Calculated properties

* dehydrated a-SiO2 (strained, exposed Si sites, 1.4 free OH nm⁻²), Si atom (bonded to 3 C and N) of intact adsorbed SiMe3(NMe2), coverage 0.69 per nm²: HSE06 ΔSCF on r²SCAN+rVV10 geometries (remark: its lab check passed, but had no case like this; one small patch, and a learned potential made the glass; the surface is metastable, as it has a lower form) Si 2p3/2 BE (vs. E_vac of the adsorbate-free surface, one-point calibration to experiment) 107.14 eV, Si 2p3/2 core-level shift with respect to the substrate line -1.71 eV
* bare Ru(0001) surface, C atom (in C5O5W; bonded to O and W; one of 3 alike) of reacted W(CO)6 (split into C5O5W (on Ru) and CO (on Ru)), coverage 0.99 per nm²: r²SCAN ΔSCF on r²SCAN+rVV10 geometries (remark: its lab check passed, but had no case like this; other products may be lower) C 1s core-level binding energy relative to EF (calibrated against one experimental peak) 285.68 eV
* the aqueous oxidation of the Si-Si bond of Si(SiH3)(OH)F-SiH3 (a cluster model of silicon) by peracetic acid, 3 further explicit waters, etchant at 1 mol/L, multistep oxidation: LC-ωPBE-D3(BJ)/SMD//B3LYP-D4 (remark: this method missed its lab check) ΔG‡(25 °C, largest rise from reactants or any earlier minimum) 77.3 kJ/mol, log10 of the Eyring rate constant per bond (s⁻¹) at 25 °C and 1 M etchant -0.8
* product complex of the gas-phase ligand exchange Sc(MeCp)3 + AlH3 → ScH(MeCp)2 + AlH2(MeCp), singlet: ωB97X-D3(BJ) entropy difference ΔS vs. free reactants (298 K, 1 bar) -147.9 J/(mol K), r_Sc–Al (extra reactant–reactant bond) 2.84 Å, Mayer bond order for the additional inter-reactant Sc-Al bond 0.34, r_Sc–H (extra reactant–reactant bond) 1.98 Å, Mayer bond order for the additional inter-reactant Sc-H bond 0.40, sum of Hirshfeld atomic charges Σq over the fragment from reactant 1 0.12 e
* LiF(100), reaction Li* + NMe3(g) → Li(NMe3)* at a top Li atom (originally bonded to 5 F), 1.18 nm² cell: HSE06-D3(BJ)//r²SCAN+rVV10 (remark: not checked against measurements) reaction energy of the ligand's uptake -0.69 eV
* rutile TiO2, C_{Ti} defect, in the growth that favours it most, with chemical potentials relative to the elements of -1.89 eV for C and -7.76 eV for Ti: r²SCAN with HSE06 band edges (remark: not checked against measurements) formation energy at the VBM for charge state +4 -1.39 eV, formation energy at the VBM for charge state +3 -0.16 eV, formation energy at the VBM for charge state 0 1.32 eV, defect formation energy E^f for a mid-gap Fermi level 1.32 eV
* InGaZnO4 (amorphous), Ga atom (bonded to 5 O; to 4 O without the defect; 2.40 Å from the defect) at interstitial H (charge -1; as a hydroxyl; nearest metals Ga at 2.3 Å, Ga at 2.4 Å, Zn at 2.4 Å, In at 2.6 Å and Zn at 2.7 Å): HSE06 on r²SCAN geometries (remark: such values missed their lab check; a learned potential made the glass; it may ionize in a larger cell; metals trap two of the electrons, and in HSE06 such forms are almost never as stable as charge +1; includes a lasting rearrangement of the glass) ⁷¹Ga quadrupolar coupling constant C_Q -13.5 MHz
* gas-phase reaction Zr(NEt2)4 + NH3 → Zr(NH2)(NEt2)3 + HNEt2: transition-state theory on PBE0-D3(BJ) (remark: not checked against measurements; the barrier from the reactants' complex may be much higher) decadic logarithm of the rate per molecule (s⁻¹) at T = 200 °C with 100 Pa of the co-reactant -0.9, decadic logarithm of the rate per molecule (s⁻¹) at T = 300 °C with 100 Pa of the co-reactant -0.5, decadic logarithm of the rate per molecule (s⁻¹) at T = 400 °C with 100 Pa of the co-reactant -0.1
* phosphosilicate glass with one P to eight Si (modelled as Si32P4O74), one HCl molecule, at one cell's bottleneck, in a ring of 8 Si and 8 O atoms, centred 2.17 Å from the nearest atom of the undisturbed glass, closest contact H to O 2.29 Å: transition-state theory on r²SCAN+rVV10 (remark: not checked against measurements; the glass is a bond-switching model; for the intact gas, which may also react with the glass; uncertain by an order of magnitude or more; a real film may be far more permeable) decadic logarithm of the gas permeability coefficient in mol·m⁻¹·s⁻¹·Pa⁻¹ for that cell at infinite dilution and 200 °C -27.5, decadic logarithm of the gas permeability coefficient in mol·m⁻¹·s⁻¹·Pa⁻¹ for that cell at infinite dilution and 400 °C -23.9, decadic logarithm of the gas permeability coefficient in mol·m⁻¹·s⁻¹·Pa⁻¹ for that cell at infinite dilution and 900 °C -20.1
* the reaction CH3CH* → CH3* + CH* on Si-terminated tetragonal MoSi2(112): rev-vdW-DF2 (remark: this method missed its lab check) activation energy (Ea) relative to the adsorbed reactant state 1.80 eV
* polar orthorhombic (Pca21) Hf0.5Zr0.5O2 with Mg on 3.12% of the cation sites and compensating vacancies on 1.56% of the O sites, clamped to the polar phase's (111) plane at 0% biaxial strain, in its own lowest orientation, one quasi-random Zr16Hf15MgO63 cell: r²SCAN+rVV10 effective CN of O 3.4, mean bond length around O 2.135 Å
* the reaction AlCl* + H* → Al* + HCl* on Al-terminated θ-CuAl2(001): harmonic transition-state theory on RPBE//rev-vdW-DF2 (remark: only an estimate, as no saddle converged) log10 of the site-normalized forward rate constant in s⁻¹ at unit coverages, 200 °C 2.3, log10 of the site-normalized forward rate constant in s⁻¹ at unit coverages, 300 °C 4.4, log10 of the site-normalized forward rate constant in s⁻¹ at unit coverages, 400 °C 5.8, log10(k_rev/s⁻¹) at 300 °C, per site at unit coverages 12.5
* interstitial oxygen near the interface between amorphous Al2O3 and the underlying amorphous InGaZnO4, 0.8 Å into the amorphous InGaZnO4 from interface 1, bonded to 1 O at charge +2, bonded to 1 Al + 1 Ga + 1 Zn at charge -2: r2SCAN (remark: one site in one model; shallow levels aren't counted; includes a wider rearrangement of the stack; the defect moves or rebonds away from this site) q(EF = E_VBM), a-InGaZnO4 2 e, equilibrium defect charge in the n-type limit, EF = EC of amorphous InGaZnO4 -2 e
* aqueous half-reaction [Sn(C2O4)(OH)4]²⁻ + 2 H⁺ + 2 e⁻ ⇌ [Sn(C2O4)(OH)2]²⁻ + 2 H2O, ligand, in any protonation state: oxalate: DLPNO-CCSD(T)/CBS//B3LYP-D4 plus ωB97M-V/SMD solvation with no outer waters (remark: the same calculation in ωB97M-V/SMD missed its lab check; the method's mean absolute error on like measurements is 0.29 V) standard reduction potential E° versus the standard hydrogen electrode -0.02 V
* amorphous InGaZnO_x (In/Ga/Zn molar ratio 1/3/2), Zn atom (bonded to 4 O at 1.96 to 2.03 Å), defect-free, quenched sample 4: HSE06 on r²SCAN geometries (remark: such values missed their lab check; a learned potential made the glass) C_Q (e²qQ/h) of ⁶⁷Zn 18.1 MHz
* HfZrO4 (space group Pc), interstitial N, polar orthorhombic phase, Hf and Zr in alternate (001) planes, charge -2, spin 1/2, about C1 symmetry, nucleus: O with 1 N at 2.05 Å, 3 Zr at 2.12 to 2.75 Å and 1 Hf at 2.14 Å, part of the defect, 2.05 Å from the atom with the most spin: HSE06 (remark: this charge is never the stable one) ¹⁷O hyperfine coupling (Axx + Ayy + Azz)/3 -88.9 MHz, anisotropic part b of the ¹⁷O hyperfine interaction (A∥ = a_iso + 2b) -33.9 MHz, local spin population from Voronoi analysis 0.206 electrons, net s-electron spin within the atom's projector augmented-wave sphere 0.011 electrons, integrated p spin density inside the atomic PAW sphere 0.174 electrons
* thermal IrSi ALD on Si-terminated IrSi(011) (cell axes b < a < c) with Ir(acac)(CO)2 as the first precursor and SiH3N(CH3)2 as the second, doses: 10 Pa for 2 s then 100 Pa for 10 s, with 5 s purges, acac: acetylacetonate: a mean-field microkinetic model on optB88-vdW//rev-vdW-DF2 (worse than guessing on published processes) (remark: this model missed its lab check; growth from the precursor alone may be false; the precursor already loosens a ligand as it lands; the model has no sink for the precursor's carbon, so any that stays limits growth; saturation is unsure, as dense layers rebuild the surface; no growth of IrSi, with solid SiO2 favoured; that may be false, as this functional puts deposition too far uphill) net per-cycle Ir growth at 200 °C 0.068 atoms/nm², net per-cycle Si growth at 200 °C 0.11 atoms/nm²
* second activated complex formed as H3PO4 splits the hafnium–oxygen bond of Hf(OH)2F-OHf(OH)3 (a cluster mimicking HfO2) in aqueous solution, 3 further explicit waters, etchant at 1 mol/L, a path on which the metal first binds the new group; at this point: H transfer: ωB97M-V/SMD//B3LYP-D4 Hf-O Wiberg bond order (bond to the leaving group) 0.30, IAO-derived charge of the hafnium center 1.79 e, leaving O atom charge (IAO) -0.75 e
* first transition state in the aqueous cleavage of the Si-N bond of Si(OH)3-NHSiH3 (a cluster model of silicon nitride) by water (helped by acetic acid), 3 further explicit waters, etchant at 1 mol/L, associative path; at this point: Si-O forms: B3LYP-D4/C-PCM silicon–nitrogen separation along the bond to the leaving group 1.871 Å, imaginary frequency magnitude 141 1/cm, internuclear distance of the nascent Si–O bond 2.329 Å, entering group–reaction centre–leaving group angle 176 °
* NbF5⁻ production from (NbF5)2(g) by electron attachment with loss of neutral NbF5: ωB97M-V//ωB97X-D3(BJ) (remark: not checked against measurements) thermochemical threshold Eth(0 K) -0.95 eV
* interstitial Cu in amorphous InGaZnO4, mean over cells' lowest sites: r2SCAN (remark: not checked against measurements; a learned potential made the glass) E(2+/+) - E_VBM 1.09 eV
* first-order saddle point on the gas-phase ligand-exchange pathway from SiCl(CH3)3 + Al(CH3)3 to Si(CH3)4 + Al(CH3)2Cl, singlet path: ωB97X-D3(BJ) breaking Si–Cl bond length 2.44 Å, Mayer bond index of the breaking Si···Cl bond 0.53, breaking Al–C bond length 2.04 Å, Mayer bond index of the breaking Al···C bond 0.73, distance between the Si and C atoms of the bond being made 2.53 Å, MBO of the forming Si–C bond 0.36
* wurtzite GaN doped with 33.3% Gd on the cation sites, stress-free, one quasi-random Ga32Gd16N48 cell: PBEsol (remark: not checked against measurements) static dielectric tensor component ε11 = ε22 at constant strain (3 ∥ c) 12.54, clamped static relative permittivity along the c axis 15.79
* HfO2:Ce (6.25 cat%) in the monoclinic P21/c phase, clamped to the polar phase's (001) plane at -1% biaxial strain, in its own lowest orientation, one quasi-random Hf30Ce2O64 cell: HSE06 on r²SCAN+rVV10 geometries (remark: not checked against measurements) calculated band-gap energy (counting any defect levels) 4.24 eV
* ion-pair production in the gas phase (e + AsClBr → AsCl⁺ + Br⁻ + e): PBE0-D3(BJ)//ωB97X-D3(BJ) (remark: not checked against measurements) thermochemical threshold Eth(0 K) 8.43 eV
* hydroxyl-terminated α-Al2O3(0001) (bridging OH, 15.3 nm⁻²), ordered monolayer of the silanetriol C4H12O3Si (O-H* + R-Si(OH)3 → O-Si(OH)2R* + H2O, R = butyl), 3.41 molecules per nm², 2 per cell: BEEF-vdW on rev-vdW-DF2 geometries (remark: this kind of calculation missed its lab check; such changes were mostly too negative; the silanes aren't cross-linked) coating-induced vacuum level shift without band bending 1.63 eV
* 4H-SiC, H_{i}-B_{C}, 4H polytype, charge 0, Cs symmetry, atom: the defect's B, with 1 H and 4 Si as neighbours: r2SCAN highest single-atom vibrational wavenumber with all other atoms frozen 979 1/cm, Einstein wavenumber along the intermediate principal axis (all other atoms fixed) 803 1/cm, single-atom vibrational frequency in the softest direction with all other atoms frozen 617 1/cm
* a 4-atom Ir cluster on TiN(111), with a full layer of O in the places of the next N, lowest form found, unreacted with the surface: RPBE (remark: the same calculation in r2SCAN+rVV10 missed its lab check; a cluster changed between flat and heaped in this method; an idealized termination; the flat form isn't level) energy per atom relative to the bulk metal 2.91 eV, E_bind per atom, free-atom reference (positive = stable) 3.62 eV
* wurtzite AlN (space group P63mc), H on N's site, neutral, H relaxed off the site, like an interstitial beside a vacancy, 1e20 defects/cm³: PBEsol (partly with r²SCAN force constants) + T-matrix and Boltzmann transport (remark: the same calculation in r2SCAN missed its lab check) avg. phonon-defect scattering rate (ΔIFC only, f = 2 THz) 1.9 ns⁻¹, avg. phonon-defect scattering rate (ΔIFC only, f = 3 THz) 16 ns⁻¹, avg. phonon-defect scattering rate (ΔIFC only, f = 4 THz) 110 ns⁻¹, avg. phonon-defect scattering rate (ΔIFC only, f = 6 THz) 130 ns⁻¹, avg. phonon-defect scattering rate (ΔIFC only, f = 8 THz) 110 ns⁻¹, avg. phonon-defect scattering rate (ΔIFC only, f = 12 THz) 110 ns⁻¹
* Br atom loss from gaseous ZrCl2Br to form ZrCl2: PBE0-D3(BJ)//ωB97X-D3(BJ) (remark: not checked against measurements) 0 K bond dissociation energy 4.56 eV
* solution-phase Si–Br scission by HF (halogen-etched silicon model cluster SiH2(SiH3)–Br, water as solvent), 3 further explicit waters, etchant at 1 mol/L, associative path: ωB97M-V/C-PCM//B3LYP-D4 (remark: this method missed its lab check; rough, as its top isn't a saddle) ΔG‡(25 °C, largest rise from reactants or any earlier minimum) 33.6 kJ/mol, log10 of the Eyring rate constant per bond (s⁻¹) at 25 °C and 1 M etchant 6.9
* reaction cyclo[C(CH2CH3)(SiH)CHCHCHCH]* → (EtCp)* + SiH* on Ni/Si-terminated NiSi(010) (axes b < a < c): harmonic transition-state theory on rev-vdW-DF2 (remark: this method missed its lab check on barriers) log10 of the forward rate coefficient in s⁻¹ at 200 °C 5.9, log10 of the forward rate coefficient in s⁻¹ at 300 °C 7.2, log10 of the forward rate coefficient in s⁻¹ at 400 °C 8.1, log10(k_rev/s⁻¹) at 300 °C, per site at unit coverages 3.2